Relaxed structures from a DFT study of the Si vacancy at the Frank partial of vacancy type in Si (Fd-3m)

They can include metastable forms and reference structures, such as a clean host or a free molecule. Learned potentials proposed many of the starting structures, and made any amorphous part.

The defect in the dipole's cell (Si615, charge +1, net moment 0.4 μB), relaxed in r2SCAN:
615
Lattice="21.269 -20.057 -2.2998 19.0102 20.057 1.6686 0 0 15.3992" pbc="T T T"
Si 34.002 -6.04 -0.564
Si 33.988 -3.638 -0.572
Si 29.56 -3.12 -0.607
Si 36.228 -2.788 -0.59
Si 36.18 -0.393 -0.584
Si 31.834 -7.059 -0.539
Si 22.981 -13.391 -0.355
Si 23.015 -11.039 -0.363
Si 29.702 -10.613 -0.445
Si 25.243 -10.171 -0.393
Si 25.279 -7.811 -0.398
Si 20.731 -7.299 -0.357
Si 27.468 -6.814 -0.441
Si 20.729 -4.99 -0.357
Si 27.504 -4.436 -0.433
Si 22.932 -4.222 -0.366
Si 18.615 -1.137 -0.374
Si 18.412 -17.28 -0.323
Si 20.689 -16.529 -0.335
Si 20.724 -14.177 -0.333
Si 16.169 -13.316 -0.293
Si 16.189 -10.953 -0.288
Si 18.471 -10.339 -0.324
Si 18.491 -8.018 -0.335
Si 14.013 -6.872 -0.291
Si 14.031 -4.538 -0.33
Si 16.34 -4.165 -0.346
Si 22.822 -1.937 -0.289
Si 11.754 -9.702 -0.19
Si 11.722 -7.315 -0.159
Si 24.951 -1.134 -0.206
Si 24.818 1.135 -0.162
Si 7.346 -6.05 -0.079
Si 7.378 -3.634 -0.037
Si 9.65 -2.885 -0.043
Si 0.541 0.388 0.037
Si 27.074 1.436 -0.04
Si 2.794 -0.385 0.053
Si 7.301 0.435 0.137
Si 9.539 -0.35 0.247
Si 30.317 0.485 1.082
Si 30.663 -3.888 1.348
Si 13.186 -1.364 1.272
Si 32.645 -0.427 1.339
Si 39.663 -0.384 1.317
Si 37.406 0.391 1.302
Si 30.681 -6.331 1.387
Si 32.824 -2.863 1.361
Si 15.465 -1.138 1.427
Si 30.565 2.975 1.35
Si 32.853 3.673 1.378
Si 32.902 6.091 1.418
Si 26.355 -13.27 1.54
Si 26.38 -10.897 1.527
Si 28.563 -9.904 1.484
Si 28.587 -7.519 1.479
Si 24.122 -7.145 1.536
Si 24.135 -4.811 1.544
Si 26.336 -3.873 1.521
Si 15.44 1.127 1.525
Si 28.55 7.37 1.491
Si 28.514 9.755 1.523
Si 21.841 -17.292 1.585
Si 24.102 -16.498 1.575
Si 17.302 -14.122 1.623
Si 24.125 -14.135 1.566
Si 19.58 -13.425 1.596
Si 19.612 -11.083 1.595
Si 21.867 -10.32 1.567
Si 15.107 -10.082 1.645
Si 21.893 -7.984 1.561
Si 15.103 -7.738 1.629
Si 17.395 -7.235 1.593
Si 17.419 -4.936 1.579
Si 19.641 -4.225 1.572
Si 12.96 -3.649 1.594
Si 19.636 -1.918 1.558
Si 21.786 -1.153 1.613
Si 17.55 1.946 1.598
Si 26.266 4.57 1.644
Si 26.264 6.907 1.613
Si 24.071 10.98 1.618
Si 24.082 13.342 1.63
Si 12.832 -10.625 1.719
Si 26.324 -1.553 1.651
Si 21.734 1.15 1.674
Si 17.358 4.225 1.677
Si 23.961 4.183 1.65
Si 12.768 4.415 1.74
Si 19.559 5 1.665
Si 19.543 7.309 1.675
Si 14.982 7.803 1.717
Si 21.782 8.034 1.652
Si 15.009 10.165 1.724
Si 21.791 10.355 1.651
Si 17.237 11.039 1.692
Si 17.261 13.393 1.695
Si 19.517 14.183 1.671
Si 19.54 16.534 1.682
Si 21.815 17.288 1.67
Si 8.404 -6.989 1.829
Si 10.65 -6.361 1.791
Si 10.654 -3.944 1.839
Si 28.011 0.236 1.815
Si 23.884 1.907 1.766
Si 12.793 6.793 1.758
Si 10.548 10.59 1.778
Si 3.959 -3.553 1.918
Si 6.231 -2.803 1.905
Si 10.685 3.14 1.936
Si 6.217 3.652 1.94
Si 6.228 6.044 1.913
Si 8.408 7.041 1.88
Si 6.18 -0.391 2.035
Si 3.938 0.402 1.988
Si 3.979 2.795 1.951
Si 10.561 0.675 2.229
Si 12.608 -0.116 3.139
Si 36.245 -2.789 3.244
Si 36.25 -0.394 3.202
Si 33.995 0.41 3.167
Si 31.839 -7.057 3.307
Si 34.011 -6.046 3.278
Si 34.009 -3.647 3.262
Si 29.476 -3.438 3.325
Si 33.994 2.829 3.287
Si 36.272 3.567 3.274
Si 29.701 -10.608 3.408
Si 27.421 -6.914 3.425
Si 27.426 -4.576 3.445
Si 16.467 -1.896 3.372
Si 14.228 1.584 3.444
Si 29.639 4.015 3.356
Si 29.626 6.425 3.397
Si 31.868 7.047 3.36
Si 18.415 -17.281 3.523
Si 20.69 -16.533 3.513
Si 20.721 -14.183 3.517
Si 22.976 -13.404 3.495
Si 23.002 -11.056 3.489
Si 18.481 -10.329 3.526
Si 25.226 -10.207 3.46
Si 18.5 -8.009 3.514
Si 25.242 -7.862 3.46
Si 20.742 -7.289 3.491
Si 20.743 -4.979 3.491
Si 14.031 -4.539 3.521
Si 16.339 -4.166 3.503
Si 22.951 -4.21 3.478
Si 22.867 -1.92 3.508
Si 18.615 -1.138 3.47
Si 25.011 -1.124 3.533
Si 18.562 1.163 3.524
Si 25.175 7.776 3.54
Si 25.165 10.121 3.534
Si 27.438 10.681 3.465
Si 16.19 -13.302 3.559
Si 16.2 -10.941 3.562
Si 14.014 -6.872 3.559
Si 25.008 1.14 3.646
Si 20.708 1.93 3.582
Si 27.351 3.661 3.568
Si 13.971 3.867 3.639
Si 20.659 4.239 3.583
Si 16.161 4.818 3.612
Si 22.879 4.955 3.573
Si 16.152 7.146 3.633
Si 22.887 7.257 3.571
Si 18.378 7.992 3.605
Si 18.391 10.326 3.61
Si 20.645 11.095 3.582
Si 13.884 13.265 3.649
Si 20.667 13.436 3.589
Si 16.112 14.135 3.623
Si 22.944 14.141 3.563
Si 16.124 16.499 3.621
Si 18.385 17.295 3.609
Si 11.755 -9.701 3.662
Si 11.722 -7.315 3.692
Si 11.655 7.486 3.696
Si 11.688 9.877 3.695
Si 13.865 10.885 3.654
Si 7.346 -6.05 3.77
Si 7.378 -3.633 3.812
Si 9.649 -2.884 3.806
Si 27.326 1.332 3.781
Si 9.549 6.315 3.805
Si 2.795 -0.384 3.9
Si 0.543 0.387 3.878
Si 7.354 2.871 3.868
Si 9.539 3.885 3.855
Si 7.299 0.436 3.986
Si 9.538 -0.35 4.096
Si 13.184 -1.364 5.12
Si 33.012 -0.419 5.125
Si 37.414 0.391 5.141
Si 30.725 -3.944 5.221
Si 32.884 -2.865 5.189
Si 39.668 -0.382 5.161
Si 30.889 0.538 5.178
Si 32.909 3.699 5.242
Si 28.567 -9.906 5.347
Si 28.6 -7.522 5.342
Si 30.716 -6.366 5.256
Si 15.464 -1.138 5.274
Si 30.646 2.992 5.283
Si 32.928 6.11 5.27
Si 28.552 7.372 5.343
Si 21.843 -17.291 5.436
Si 24.103 -16.497 5.427
Si 24.126 -14.135 5.418
Si 19.587 -13.423 5.449
Si 26.356 -13.271 5.394
Si 19.613 -11.083 5.447
Si 26.383 -10.897 5.382
Si 21.865 -10.323 5.42
Si 21.884 -7.989 5.417
Si 17.396 -7.234 5.442
Si 24.109 -7.155 5.393
Si 17.421 -4.934 5.427
Si 24.112 -4.826 5.407
Si 19.645 -4.223 5.417
Si 26.3 -3.895 5.388
Si 12.959 -3.649 5.444
Si 19.661 -1.915 5.387
Si 21.82 -1.155 5.429
Si 15.438 1.128 5.373
Si 17.549 1.945 5.442
Si 28.514 9.757 5.374
Si 17.312 -14.119 5.477
Si 15.107 -10.083 5.495
Si 15.104 -7.738 5.479
Si 26.124 -1.591 5.514
Si 21.777 1.149 5.486
Si 23.943 1.891 5.548
Si 17.358 4.225 5.524
Si 23.964 4.173 5.489
Si 26.264 4.564 5.479
Si 19.56 5.001 5.51
Si 26.267 6.902 5.453
Si 19.542 7.309 5.523
Si 21.781 8.034 5.498
Si 21.79 10.356 5.5
Si 17.236 11.039 5.54
Si 24.071 10.981 5.466
Si 24.081 13.343 5.479
Si 17.261 13.393 5.542
Si 19.517 14.183 5.519
Si 19.541 16.535 5.528
Si 21.816 17.289 5.518
Si 12.832 -10.629 5.57
Si 10.649 -6.361 5.641
Si 12.767 4.415 5.59
Si 12.792 6.793 5.607
Si 14.981 7.803 5.566
Si 15.008 10.164 5.571
Si 10.549 10.592 5.625
Si 8.402 -6.988 5.679
Si 10.653 -3.943 5.689
Si 8.407 7.045 5.732
Si 3.959 -3.552 5.767
Si 6.231 -2.802 5.754
Si 27.756 0.109 5.812
Si 3.939 0.403 5.837
Si 3.979 2.796 5.801
Si 10.685 3.139 5.786
Si 6.217 3.653 5.79
Si 6.227 6.046 5.765
Si 6.18 -0.39 5.885
Si 10.559 0.674 6.08
Si 29.743 -0.675 6.821
Si 12.609 -0.117 6.989
Si 34.022 -6.054 7.129
Si 34.027 -3.655 7.11
Si 29.591 -3.154 7.116
Si 36.264 -2.793 7.098
Si 36.332 -0.399 7.086
Si 34.115 0.413 7.062
Si 34.032 2.83 7.148
Si 36.297 3.573 7.131
Si 31.856 -7.084 7.175
Si 16.478 -1.894 7.212
Si 29.62 4.025 7.218
Si 31.867 7.042 7.211
Si 22.986 -13.389 7.347
Si 23.017 -11.037 7.34
Si 29.705 -10.617 7.265
Si 25.245 -10.17 7.311
Si 25.279 -7.81 7.31
Si 20.728 -7.3 7.345
Si 27.47 -6.81 7.274
Si 20.723 -4.991 7.345
Si 27.506 -4.43 7.288
Si 22.923 -4.221 7.335
Si 18.629 -1.138 7.303
Si 14.229 1.583 7.293
Si 29.618 6.432 7.253
Si 27.436 10.682 7.315
Si 18.431 -17.276 7.381
Si 20.701 -16.526 7.368
Si 20.73 -14.174 7.37
Si 16.177 -13.316 7.408
Si 16.19 -10.953 7.413
Si 18.472 -10.339 7.377
Si 18.489 -8.019 7.366
Si 14.014 -6.872 7.409
Si 14.033 -4.537 7.37
Si 16.341 -4.164 7.351
Si 22.782 -1.936 7.381
Si 24.895 -1.123 7.429
Si 18.581 1.164 7.356
Si 20.733 1.928 7.402
Si 27.322 3.679 7.411
Si 20.659 4.237 7.426
Si 22.877 4.949 7.413
Si 22.887 7.253 7.414
Si 25.174 7.773 7.382
Si 25.164 10.119 7.38
Si 20.645 11.095 7.43
Si 20.667 13.436 7.438
Si 22.943 14.142 7.411
Si 11.753 -9.702 7.511
Si 11.722 -7.315 7.541
Si 24.873 1.147 7.532
Si 13.972 3.867 7.488
Si 16.162 4.817 7.46
Si 16.152 7.145 7.481
Si 11.655 7.486 7.545
Si 18.378 7.992 7.453
Si 11.689 9.876 7.544
Si 18.391 10.326 7.459
Si 13.867 10.882 7.503
Si 13.888 13.261 7.497
Si 16.115 14.134 7.47
Si 16.13 16.499 7.466
Si 18.389 17.296 7.456
Si 7.344 -6.047 7.62
Si 7.376 -3.631 7.662
Si 9.648 -2.884 7.656
Si 2.796 -0.384 7.75
Si 0.545 0.388 7.729
Si 27.151 1.377 7.675
Si 7.353 2.87 7.719
Si 9.538 3.884 7.705
Si 9.549 6.314 7.656
Si 7.296 0.436 7.838
Si 9.536 -0.35 7.948
Si 30.725 0.369 8.8
Si 32.957 -0.424 8.93
Si 30.728 -3.896 9.046
Si 32.901 -2.865 9.034
Si 13.198 -1.365 8.969
Si 39.696 -0.384 9.028
Si 37.458 0.396 9.018
Si 30.71 -6.331 9.088
Si 15.48 -1.138 9.122
Si 30.613 2.918 9.081
Si 32.881 3.665 9.082
Si 32.913 6.085 9.118
Si 26.357 -13.266 9.244
Si 26.386 -10.889 9.23
Si 28.567 -9.893 9.191
Si 28.606 -7.503 9.185
Si 24.114 -7.145 9.239
Si 24.116 -4.816 9.25
Si 26.304 -3.868 9.228
Si 19.62 -1.919 9.249
Si 15.449 1.128 9.215
Si 28.544 7.376 9.195
Si 28.511 9.76 9.225
Si 21.843 -17.291 9.293
Si 24.103 -16.496 9.28
Si 17.307 -14.122 9.325
Si 24.128 -14.132 9.269
Si 19.583 -13.424 9.298
Si 19.612 -11.084 9.297
Si 21.866 -10.32 9.269
Si 15.101 -10.089 9.345
Si 21.887 -7.987 9.264
Si 15.098 -7.744 9.329
Si 17.389 -7.239 9.293
Si 17.412 -4.94 9.279
Si 19.632 -4.227 9.271
Si 12.961 -3.648 9.293
Si 21.763 -1.153 9.3
Si 17.562 1.943 9.28
Si 23.945 4.186 9.343
Si 26.246 4.575 9.328
Si 26.258 6.911 9.304
Si 21.781 8.031 9.345
Si 21.789 10.354 9.348
Si 24.069 10.982 9.312
Si 24.079 13.344 9.327
Si 12.826 -10.636 9.418
Si 26.077 -1.574 9.376
Si 21.712 1.15 9.352
Si 23.856 1.91 9.432
Si 17.359 4.222 9.372
Si 12.769 4.415 9.439
Si 19.559 4.998 9.357
Si 19.542 7.307 9.37
Si 14.983 7.802 9.416
Si 15.01 10.163 9.421
Si 17.238 11.039 9.39
Si 17.263 13.393 9.391
Si 19.518 14.183 9.369
Si 19.543 16.535 9.378
Si 21.816 17.289 9.368
Si 8.402 -6.984 9.528
Si 10.65 -6.359 9.49
Si 10.655 -3.941 9.538
Si 12.793 6.793 9.457
Si 10.557 10.574 9.485
Si 3.956 -3.552 9.62
Si 6.229 -2.802 9.606
Si 10.687 3.139 9.635
Si 6.215 3.65 9.642
Si 6.227 6.043 9.617
Si 8.408 7.038 9.585
Si 6.173 -0.39 9.738
Si 27.69 0.134 9.673
Si 3.928 0.402 9.694
Si 3.977 2.794 9.653
Si 10.566 0.673 9.929
Si 29.7 -0.673 10.646
Si 12.618 -0.115 10.835
Si 36.261 -2.79 10.948
Si 36.295 -0.395 10.92
Si 34.064 0.409 10.886
Si 31.848 -7.059 11.011
Si 34.021 -6.049 10.978
Si 34.03 -3.652 10.962
Si 29.575 -3.142 10.952
Si 34.016 2.825 10.993
Si 36.286 3.57 10.978
Si 29.611 3.992 11.035
Si 29.706 -10.609 11.108
Si 27.469 -6.805 11.117
Si 27.501 -4.425 11.128
Si 16.473 -1.896 11.074
Si 14.242 1.584 11.139
Si 29.613 6.411 11.089
Si 31.859 7.032 11.057
Si 18.409 -17.281 11.234
Si 20.688 -16.53 11.218
Si 20.723 -14.178 11.22
Si 22.981 -13.391 11.196
Si 23.015 -11.038 11.189
Si 18.47 -10.34 11.226
Si 25.244 -10.168 11.159
Si 18.488 -8.02 11.215
Si 25.279 -7.808 11.156
Si 20.728 -7.3 11.193
Si 20.724 -4.992 11.193
Si 14.03 -4.539 11.22
Si 16.338 -4.165 11.204
Si 22.925 -4.22 11.182
Si 22.754 -1.938 11.236
Si 18.622 -1.139 11.177
Si 18.552 1.163 11.218
Si 25.166 7.783 11.231
Si 25.16 10.126 11.229
Si 27.433 10.688 11.163
Si 16.172 -13.318 11.257
Si 16.188 -10.955 11.262
Si 14.012 -6.873 11.259
Si 24.857 -1.116 11.29
Si 20.695 1.931 11.272
Si 27.308 3.691 11.254
Si 13.975 3.866 11.338
Si 20.649 4.239 11.281
Si 16.164 4.816 11.31
Si 22.866 4.956 11.27
Si 16.154 7.145 11.332
Si 22.881 7.258 11.268
Si 18.38 7.991 11.304
Si 18.391 10.326 11.31
Si 20.645 11.094 11.281
Si 20.665 13.436 11.289
Si 16.12 14.132 11.324
Si 22.943 14.141 11.263
Si 16.137 16.496 11.322
Si 18.395 17.295 11.31
Si 11.751 -9.703 11.359
Si 11.721 -7.316 11.39
Si 24.829 1.152 11.385
Si 11.659 7.48 11.399
Si 11.696 9.868 11.402
Si 13.87 10.881 11.355
Si 13.894 13.259 11.351
Si 7.345 -6.048 11.471
Si 7.377 -3.632 11.512
Si 9.649 -2.884 11.506
Si 27.101 1.398 11.527
Si 9.552 6.31 11.507
Si 2.79 -0.384 11.615
Si 0.535 0.388 11.605
Si 7.355 2.869 11.569
Si 9.54 3.882 11.555
Si 7.299 0.435 11.686
Si 9.539 -0.35 11.795
Si 30.707 0.386 12.594
Si 13.188 -1.363 12.819
Si 32.924 -0.419 12.775
Si 30.703 -6.323 12.933
Si 30.713 -3.887 12.888
Si 32.885 -2.859 12.878
Si 39.639 -0.382 12.892
Si 37.368 0.39 12.891
Si 30.6 2.926 12.917
Si 32.868 3.663 12.929
Si 28.567 -9.893 13.036
Si 28.605 -7.505 13.027
Si 15.468 -1.137 12.976
Si 32.907 6.084 12.966
Si 28.54 7.378 13.03
Si 21.841 -17.291 13.138
Si 24.102 -16.496 13.127
Si 24.127 -14.132 13.117
Si 19.575 -13.429 13.148
Si 26.357 -13.265 13.091
Si 19.609 -11.088 13.145
Si 26.386 -10.889 13.077
Si 21.863 -10.322 13.117
Si 21.887 -7.987 13.112
Si 17.391 -7.237 13.143
Si 24.113 -7.144 13.085
Si 17.415 -4.938 13.129
Si 24.119 -4.815 13.097
Si 19.636 -4.226 13.122
Si 26.305 -3.861 13.071
Si 12.96 -3.648 13.143
Si 19.64 -1.919 13.116
Si 15.443 1.128 13.075
Si 17.554 1.945 13.147
Si 26.252 6.924 13.149
Si 28.51 9.76 13.068
Si 17.295 -14.129 13.175
Si 15.102 -10.086 13.193
Si 15.1 -7.742 13.178
Si 26.065 -1.567 13.216
Si 21.791 -1.155 13.181
Si 21.698 1.147 13.209
Si 17.358 4.224 13.226
Si 23.94 4.185 13.196
Si 26.235 4.594 13.169
Si 19.559 5 13.214
Si 19.542 7.309 13.224
Si 21.781 8.034 13.2
Si 21.79 10.355 13.2
Si 17.238 11.039 13.243
Si 24.07 10.98 13.166
Si 24.08 13.343 13.179
Si 17.261 13.393 13.248
Si 19.517 14.183 13.223
Si 19.538 16.535 13.236
Si 21.814 17.288 13.223
Si 12.827 -10.632 13.266
Si 10.649 -6.361 13.34
Si 23.837 1.909 13.294
Si 12.771 4.411 13.29
Si 12.796 6.789 13.31
Si 14.984 7.802 13.267
Si 15.01 10.164 13.275
Si 10.554 10.591 13.328
Si 8.403 -6.989 13.379
Si 10.654 -3.943 13.388
Si 8.409 7.044 13.432
Si 3.959 -3.553 13.469
Si 6.231 -2.803 13.456
Si 27.652 0.161 13.5
Si 3.942 0.403 13.542
Si 3.981 2.796 13.503
Si 10.687 3.137 13.485
Si 6.218 3.653 13.491
Si 6.229 6.047 13.465
Si 6.182 -0.391 13.587
Si 10.562 0.673 13.778
Si 29.671 -0.635 14.427
Si 12.61 -0.117 14.688
Si 33.884 0.396 14.816
Si 33.983 2.818 14.85
Si 36.264 3.56 14.829
Si 16.467 -1.895 14.923
Si 29.595 4.028 14.865
Si 29.608 6.432 14.928
Si 31.857 7.038 14.904
Si 14.231 1.583 14.994
Si 27.436 10.681 15.014
Si 18.563 1.165 15.078
Si 20.71 1.932 15.139
Si 27.299 3.718 15.088
Si 20.656 4.24 15.135
Si 22.875 4.957 15.128
Si 22.885 7.258 15.122
Si 25.173 7.775 15.091
Si 25.164 10.12 15.084
Si 20.646 11.095 15.132
Si 20.668 13.435 15.14
Si 22.944 14.14 15.114
Si 13.973 3.865 15.19
Si 16.162 4.817 15.162
Si 16.153 7.145 15.183
Si 11.657 7.485 15.246
Si 18.379 7.991 15.155
Si 11.69 9.877 15.246
Si 18.392 10.325 15.161
Si 13.865 10.887 15.207
Si 13.883 13.267 15.207
Si 16.111 14.137 15.177
Si 16.12 16.503 15.181
Si 18.381 17.297 15.166
Si 7.356 2.87 15.418
Si 9.54 3.883 15.403
Si 9.552 6.313 15.354
